When the calcium iridium platinum oxide CaIrPtO6 in P312, No. 149 is calculated with PBEsol, the lowest ω_opt(Γ) (< 0 if imaginary) is 156.9 cm⁻¹.
When Mo3HfCN3 in P4mm (on the lattice of Ti3HfCN3) is calculated with MS1, the DOS near EF (about ±0.2 eV) is 0.529 states/eV per atom.
When the lutetium tantalum oxide LuTaO4 in Cmc2_1, No. 36 (on the lattice of LaTaO4) is calculated with r2SCAN, the calculated Eg^dir is 4.208 eV.
When the aluminum tungsten oxide Al2WO6 in P-31m, No. 162 is calculated with r²SCAN+D3(BJ)-ATM, the direction-averaged hole mass mh (harmonic mean) is 0.819 m0.
When Li4CuAsBrCl in Imm2 is calculated with PBEsol, the formation energy per atom is -0.93 eV per atom.
When VCu intermetallic in Pm-3m, No. 221 is calculated with r2SCAN, the atomic volume is 12.6 Å3/atom.
When Be2F3I in Cm, No. 8 is calculated with r²SCAN+rVV10, the formation energy per atom is -2.70 eV per atom.
When NbW3 intermetallic in Immm, No. 71 (at 4 GPa) is calculated with rev-vdW-DF2, the atomic volume is 16.1 Å3/atom.
We ran optB88-vdW on Y3ScC2Te2 in P3m1, No. 156 and found that its atomic volume is 21.3 Å3/atom.
We ran r²SCAN+SOC on SrRhSi in P4/nmm and found that its calculated E_gap is 0.00 eV.
When IrPdCuGa in F-43m (+2% biaxial strain in the (001) plane) is calculated with HSE06, the atomic volume is 13.7 Å3/atom.
We ran PBEsol on the scandium silver selenide ScAgSe2 in P-3m1, No. 164 and found that its single-crystal elastic constant C33 is 121.3 GPa, its single-crystal elastic constant C44 is 19.25 GPa, its polycrystalline Poisson's ratio ν (Hill average) is 0.349, its polycrystalline longitudinal elastic wave velocity vl is 4.203 km s⁻¹, its transverse acoustic velocity vT in polycrystalline form is 2.024 km s⁻¹ and its θD from the mean sound velocity is 246.3 K.
When Hf3Ir2Cu in P4/mmm is calculated with r2SCAN (remark: without LO-TO splitting), the highest-frequency Γ mode without LO–TO splitting is 164 cm⁻¹.
When Ti3TeO5 in P31m, No. 157 is calculated with HSE06+D3, the atomic volume is 16.7 Å3/atom.
When the manganese gallium sulfide MnGa2S4 in P-3m1, No. 164 is calculated with rVV10 (remark: not the ground state), the DOS near EF (about ±0.2 eV) is 0.185 states/eV per atom, the spin polarisation of the electronic states near the Fermi level is 43.53 % and the largest atomic spin magnetic moment is 4.270 μB.
When SrCaNI in P-3m1 is calculated with PBEsol, the arithmetic mean of the Voigt and Reuss shear moduli is 31.13 GPa, the Hill Young's modulus EH is 77.61 GPa, the single-crystal elastic constant C11 is 100.0 GPa, the single-crystal elastic constant C12 is 34.48 GPa and the single-crystal elastic constant C13 is 24.82 GPa.
When Sc3Pb intermetallic in P6_3/mmc, No. 194 is calculated with HISS, the calculated E_gap is 0.00 eV.
When SrPd3PtAg in R3m is calculated with PET-OMAD-S (machine-learned potential), the bulk elastic modulus is 125 GPa.
When Ga3Al4P3As4 in R3m, No. 160 is calculated with PET-OMAD-S (machine-learned potential), the lowest ω_opt(Γ) (< 0 if imaginary) is 37.41 cm⁻¹, the average κL at 300 K is 24.85 W m⁻¹ K⁻¹, the lattice contribution to the thermal conductivity normal to the c axis at 300 K is 28.29 W m⁻¹ K⁻¹, the lattice thermal conductivity parallel to c (300 K) is 17.98 W m⁻¹ K⁻¹ and the average lattice thermal conductivity of the isotopically pure crystal at 300 K is 25.16 W m⁻¹ K⁻¹.
We ran r2SCAN on the magnesium zinc oxide MgZn2O3 in I4/mmm, No. 139 (-0.8% biaxial strain in the (001) plane) and found that its lattice strain perpendicular to the (001) planes is 0.798 %.
We ran PBEsol+D3 on PSF3 in Pmn21 (at 1.5 GPa) (remark: without LO-TO splitting) and found that its highest-frequency Γ mode without LO–TO splitting is 921 cm⁻¹.
We ran HSE06 on InAl4As4Sb in R3m and found that its calculated E_gap is 1.35 eV.
We ran HSE06 on Zn4SeTe3 in P3m1, No. 156 and found that its atomic volume is 27.5 Å3/atom.
When the copper nickel tin antimonide Cu4Ni2Sn3Sb3 in R32, No. 155 is calculated with r2SCAN, the atomic volume is 18.2 Å3/atom.
We ran TM on the yttrium scandium aluminum nitride YScAl2N4 in P4mm, No. 99 (remark: doubtful: the gap is so narrow that the bands may be inverted) and found that its direction-averaged hole mass mh (harmonic mean) is 0.362 m0.
When the scandium indium nitride Sc4In3N7 in R3m, No. 160 (-4.5% uniaxial strain along [0001], other dimensions held) is calculated with PBEsol (remark: without LO-TO splitting), the highest-frequency Γ mode without LO–TO splitting is 649 cm⁻¹.
When AuLi4 intermetallic in I4/mmm, No. 139 (on the lattice of AuMg4) is calculated with PBEsol, the lowest ω_opt(Γ) (< 0 if imaginary) is 44.93 cm⁻¹.
We ran r2SCAN on the iron boride FeB2 in Pnma, No. 62 (at 15 GPa) (remark: without LO-TO splitting) and found that its highest-frequency Γ mode without LO–TO splitting is 991 cm⁻¹.
We ran PBEsol on Na4GaI5 in I4/m and found that its calculated E_gap is 2.51 eV.
We ran r2SCAN on Rh4AgLi in Pmmm and found that its atomic volume is 14.0 Å3/atom.
We ran r2SCAN on InGa3NAs3 in Amm2, No. 38 (remark: without LO-TO splitting) and found that its highest-frequency Γ mode without LO–TO splitting is 452 cm⁻¹.
When the beryllium mercury zinc sulfide BeHgZn2S4 in R3m, No. 160 (-1.5% uniaxial strain along [1-100]) is calculated with DD-RSH-CAM, the calculated E_gap is 2.41 eV.